First-principles data

HISS gives hexagonal Ti4AuZnC2(11-20) (P-6m2) (6.1 Å thick film) a calculated VBM–CBM gap of 0.00 eV.

BEEF-vdW predicts that hexagonal LaCuGa (P-62m) has a mean density of states in a window of roughly ±0.2 eV centred on EF of 0.625 states/eV per atom.

DFT-PBEsol gives hexagonal Zr3Ir2RhIn3 (P-62m) (remark: doubtful: the average over energy may be far from the value at the Fermi level itself, and can even change the other way) a mean density of states in a window of roughly ±0.4 eV centred on EF of 0.537 states/eV per atom.

DFT-r2SCAN gives a neutral Co-site vacancy (V(Co)) (next to 7 Co and 5 Cu) in orthorhombic Co5Cu3 (Fmm2) (calculated in a cell of 32 atoms) a mean density of states in a window of roughly ±0.4 eV centred on EF of 0.729 states/eV per atom, a spin polarization near EF of -61.50 %, a total magnetization of the cell of 35.32 Bohr magnetons and a highest spin magnetic moment among all atomic sites of 2.006 Bohr magnetons.

WC gives the (100) surface of CaFeNiSi2 (I-4m2) (11.6 Å film) a magnetization M of 0.18 μB/atom.

HSEsol gives monoclinic NiCu4Al2(010) (Cm) (7.1 Å thick film) (remark: doubtful: it includes the strain energy of another functional's geometry) a surface formation energy of 1.79 J m-2.

DFT-PBEsol predicts that an In-on-Ru substitution (In(Ru)) in tetragonal Ru2Al3 (I4/mmm) (1 out of 10) has a mean density of states in a window of roughly ±0.4 eV centred on EF of 0.300 states/eV per atom.

MACE-MPA-0 (machine-learned potential) gives a N-on-S substitution (N(S)) in tetragonal PdS (1 out of 16) a substitution energy of 3.32 eV.